{"compound": "Ba1 Ni1 O5 Tm2", "space_group": "Immm, No. 71", "system": "T/K = 300", "method": "r2SCAN+U", "lattice thermal conductivity within one 100 nm grain (a) [W/(m K)]": 3.2, "lattice thermal conductivity within one 100 nm grain (b) [W/(m K)]": 3.1, "lattice thermal conductivity within one 100 nm grain (c) [W/(m K)]": 2.2}
{"compound": "ordered In0.875Al0.125As", "space_group": "F-43m, No. 216", "method": "r2SCAN", "band gap's slope at 300 K (by thermal expansion) [meV/K]": -0.08, "band gap's zero point shift (by thermal expansion) [meV]": -19, "band gap's shift at 300 K (by thermal expansion) [meV]": -30}